HSE predicts that CoCr2O4 spinel (on the r2SCAN+D4 structure) (remark: on the structure from r²SCAN+D4) has a clamped-ion dielectric permittivity ε(∞) of 4.74.